{"compound": "monoclinic K₄H₂ClBr", "space_group": "P2/m, No. 10", "system": "at 8 GPa", "method": "PBEsol", "softest optical mode frequency at q = 0 (negative if unstable) [cm^-1]": 40.52, "one-third of the trace of the high-frequency dielectric tensor": 2.969, "n_avg (long-wavelength limit, mean over directions)": 1.723}
{"compound": "tetragonal ScB₄N₅", "space_group": "I4̄m2, No. 119", "method": "r²SCAN", "softest optical mode frequency at q = 0 (negative if unstable) [cm^-1]": -91.86}